* Cu2GeSe3 (Fdd2): vdW-DF-cx average DOS within approximately ±0.4 eV of the Fermi level 0.178 states/eV per atom
* IBr3 (P-1), at 4 GPa: r2SCAN+rVV10 calculated band gap Eg 1.11 eV